First-principles data

Ti3Co4In in R-3m by r2SCAN => K0 161 GPa
TiPd6Sn in P4/mmm by r2SCAN => K0 180 GPa
Ta₄BP in No. 124 by r2SCAN => K0 248 GPa
BaZrSb2 in R-3m by r²SCAN+rVV10 => K0 55 GPa